Simulation summary

Compound	Symmetry	Case	Method	Result	expt.
Ca4Ni5As5	Cmcm, #63	-	PBE	lattice parameter along the a axis 4.040 Å; b-axis length 31.16 Å; c-axis length 8.149 Å	-
Pb3Si5	Amm2, #38	[001]–[010] shear strain: +2.4%	PBEsol	DOS near EF (about ±0.2 eV) 0.269 states/eV per atom; E_strain 0.809 meV per atom; tangential stress 0.447 GPa	-
SnSi7C8	Pm, #6	-	PBE	electron effective mass m* 0.35 m₀	-
HgCr2S4	Fd-3m	-	LDA	DOS near EF (about ±0.4 eV) 0.109 states/eV per atom; spin polarisation in the vicinity of the Fermi level 31.64 %; highest spin moment of any atom 2.973 Bohr magnetons	ordered moment 2.71 μB (for Cr, 4.2 K)